Simulation summary

## Na5InS4 (P21/m), neutral Na vacancy (site 3 of 4), 40-atom cell, from the pure elements
LDA results
remark: doubtful: it includes the strain energy of another functional's geometry
defect formation energy: 3.04 eV

## Al3Ta5 (Fmmm, orthorhombic), neutral vacant Al site (9-fold site), 32-atom cell
v2-sregTM results
density of states within about 0.4 eV of the Fermi level: 0.553 states/eV per atom

## cubic VCsF3
PBEsol0 results
calculated widest gap near the Fermi level: 5.516 eV
calculated gap between filled and empty levels: 5.516 eV
largest spin moment on one atom: 2.693 μB

## SnZnCu2S4 (I-42m, tetragonal), Se dopant on a Zn site, 1 in 4
MS-PBEl results
remark: doubtful: it includes the strain energy of another functional's geometry
substitution energy: 3.29 eV

## CoSb2O3Br2, sheet
HSE06 results
remark: not the ground state
calculated widest gap near the Fermi level: 3.570 eV
calculated gap between filled and empty levels: 3.570 eV
largest spin moment on one atom: 2.627 μB

## ZnTiO3 (Cmc21), (010) surface, 13.7 Å film
HSE06 results
electron affinity: 3.05 eV

## WNi3Pt3Cu5 (Cm)
EAM (force field) results
remark: doubtful: it relaxed to a cell whose proportions differ from the given one's by over 8%
shear modulus (Hill average): 40.26 GPa
Young's modulus (Hill average): 111.5 GPa
highest zone-centre vibration of the computed cell: 263.8 cm⁻¹
energy of mixing from WPt6Cu5 and WNi6Cu5 in the Cmmm structure: -27.72 meV/atom
Poisson's ratio (Hill average): 0.385
longitudinal speed of sound in a polycrystal: 3.892 km/s

## ordered Mg0.4Cd0.6S0.2Te0.8 (Imm2, orthorhombic), (100) surface, 9.0 Å film
HSE06 results
mean distance to the nearest neighbour: 2.643 Å
distance between the film's outermost nuclei: 7.433 Å
shortest distance between two atoms: 2.373 Å

## MoNbW4Ge4Si8 (Amm2, orthorhombic)
SevenNet-0 (machine-learned potential) results
energy of formation: -0.31 eV/atom

## willemite (Zn2SiO4), Mg dopant on a Zn site (site 2 of 2), 1 in 12
HSE06 results
remark: doubtful: it includes the strain energy of another functional's geometry
substitution energy: -2.59 eV

## Pd8Rh (I4/mmm, tetragonal)
r²SCAN+SOC results
density of states within about 0.2 eV of the Fermi level: 2.023 states/eV per atom

## GaNb2C MAX phase (P6_3/mmc, hexagonal), Ge dopant on a C site, 1 in 8
LDA results
density of states within about 0.4 eV of the Fermi level: 0.461 states/eV per atom